Calculated properties

r2SCAN+rVV10 gives La8Mg2P3S6 (P2/m) a least plasma energy over polarisations of 1.16 eV, a ratio of the second-greatest to the greatest of the three principal plasma energies of 0.98, a share of sunlight that a flat surface absorbs of 48 %, a transmittance of daylight through a film 200 nm thick of 5 %, a plasmonic quality −ε1/ε2 at 555 nm of 0.00 and a reflectance at 555 nm of 10 %. r2SCAN gives MnFeCoNiB4 (Pmm2) a formation energy of -0.28 eV/atom. r2SCAN+rVV10 predicts that a (012) slab of TlGa2I3 (thallium gallium iodide) (P21/m) has a surface energy of 0.23 J/m2. AMSET without the carriers' screening of phonons (r2SCAN's bands fitted to HSE06's, with spin-orbit coupling) predicts that LaY3Rh3PtSbTe3 (R3m) has a mobility of holes at 600 K by AMSET of 265 cm²/(V s), a peak power factor with holes at 600 K by AMSET of 32.3 μW/(cm K²), a Seebeck coefficient with 10¹⁹ holes per cm³ at 600 K by AMSET of 278 μV/K, a peak figure of merit with holes at 600 K for an assumed lattice of 1.11, a mobility of holes at 600 K by AMSET along the second-best axis of 265 cm²/(V s) and a rate at which polar phonons scatter holes in the pure crystal at 600 K of 23.5 per ps. HSE06 gives hafnium(IV) selenite (P-3) a calculated band gap of 5.20 eV. r2SCAN predicts that Fe5CoB2 (iron cobalt boride) (Pmmn) has a net magnetic moment of 1.75 μB/atom. r2SCAN+rVV10 gives Zr3TiO8 (P21/c) a calculated least direct gap of 3.05 eV. r2SCAN+rVV10 predicts that InAl4Bi2Sb3 (indium aluminum bismuth antimonide) (R3m) has a net magnetic moment of 0.00 μB/atom. PBEsol, with HSE06's band energies predicts that cinnabar-type mercury(II) selenide has a momentum relaxation time of holes of 8 fs, a hole mobility along c, where the crystal is tetragonal, trigonal or hexagonal of 3 cm²/(V s), a hole mobility from full matrix elements, along the best axis of 10 cm²/(V s), a size of the Seebeck coefficient with 10¹⁸ holes per cm³, by that model of 660 μV/K, a holes' density-of-states mass on HSE06's bands of 3.52 mₑ and a weighted hole mobility, the mobility times the density-of-states mass to the power 3/2 of 51 cm²/(V s). r2SCANh gives Mn2ZnAl6Sb6Te3 (R3) a volume of 29.7 Å³/atom. r2SCAN+rVV10 predicts that a (110) slab of Sr4Ga8Ge15 (strontium gallium germanide) (I-42m) (remark: may be polar) has a surface energy of 1.01 J/m2. r2SCAN gives Ca3Ta4N8 (R-3m) a contrast of the reflectance between polarisations at 555 nm of 1 points.